First-principles data

## Mg/Ti co-substituted AlN in the layered hexagonal phase, kept flat, with cation-site fractions of 16.7% and 16.7%, respectively, εxx = εyy = -2% referred to the wurtzite phase's (0001) plane, one SQS realization, Al₃₂Mg₈Ti₈N₄₈
r2SCAN+rVV10 results
ECN of Al: 3.3
mean bond distance of Al to its bonded neighbours: 1.796 Å
ECN of Mg: 3.7
mean bond distance of Mg to its bonded neighbours: 1.929 Å
ECN of Ti: 3.7
mean bond distance of Ti to its bonded neighbours: 1.865 Å

## lithium and titanium co-doped zinc blende AlN, 2.08 at.% Li and 4.17 at.% Ti on the cation sublattice, fully relaxed, single Al₄₅Ti₂LiN₄₈ SQS
r2SCAN+rVV10 results
ECN of Al: 4.0
mean bond distance of Al to its bonded neighbours: 1.890 Å
ECN of Li: 4.0
mean bond distance of Li to its bonded neighbours: 2.031 Å
ECN of Ti: 4.0
mean bond distance of Ti to its bonded neighbours: 1.915 Å

## Ca/Hf co-substituted AlN in the layered hexagonal phase, kept flat, with cation-site fractions of 16.7% and 16.7%, respectively, εxx = εyy = -2% referred to the wurtzite phase's (0001) plane, one SQS realization, Al₃₂Ca₈Hf₈N₄₈
r2SCAN+rVV10 results
ECN of Al: 3.4
mean bond distance of Al to its bonded neighbours: 1.823 Å
ECN of Ca: 4.2
mean bond distance of Ca to its bonded neighbours: 2.203 Å
ECN of Hf: 4.1
mean bond distance of Hf to its bonded neighbours: 2.033 Å

## Li-Ta co-doped wurtzite AlN with 8.33% Li and 8.33% Ta on the cation sites, fully relaxed, single Al₄₀Li₄Ta₄N₄₈ SQS
r2SCAN+rVV10 results
ECN of Al: 3.9

## NaCl-type Al₀.₇₅Sc₀.₂₅N with 4.17% Zn and 4.17% Si substitution on the cation sublattice, fully relaxed, single Al₃₂Sc₁₂Si₂Zn₂N₄₈ SQS
r2SCAN+rVV10 results
ECN of Al: 5.8
mean bond distance of Al to its bonded neighbours: 2.053 Å
ECN of Sc: 5.9
mean bond distance of Sc to its bonded neighbours: 2.154 Å
ECN of Zn: 5.8
mean bond distance of Zn to its bonded neighbours: 2.167 Å

## aluminum-doped ZrO₂, monoclinic P21/c polymorph, 12.5% cation-site substitution, 3.12% of O sites vacant as compensation, epitaxially strained to the (111) plane of the polar phase at +2% biaxial strain, in its own lowest-energy orientation, single Zr₂₈Al₄O₆₂ SQS
r2SCAN+rVV10 results
ECN of Al: 5.3
mean bond distance of Al to its bonded neighbours: 1.914 Å
ECN of Zr: 6.4
mean bond distance of Zr to its bonded neighbours: 2.132 Å
ECN of O: 3.2
mean bond distance of O to its bonded neighbours: 2.096 Å

## tetragonal P42/nmc ZrO₂ with Al substituting 6.25% of the cation sites and H substituting 3.12% of the anion sites, fully relaxed, single Zr₃₀Al₂O₆₂H₂ SQS
r2SCAN+rVV10 results
ECN of Al: 4.0
mean bond distance of Al to its bonded neighbours: 1.819 Å
ECN of Zr: 6.5
mean bond distance of Zr to its bonded neighbours: 2.141 Å
ECN of O: 3.1
mean bond distance of O to its bonded neighbours: 2.113 Å

## NaCl-type AlN with 4.17% B and 4.17% Gd substitution on the cation sublattice, fully relaxed, single Al₄₄B₂Gd₂N₄₈ SQS
r2SCAN+rVV10 results
ECN of Al: 5.7
mean bond distance of Al to its bonded neighbours: 2.025 Å
ECN of Gd: 6.0
mean bond distance of Gd to its bonded neighbours: 2.246 Å
ECN of B: 3.0
mean bond distance of B to its bonded neighbours: 1.490 Å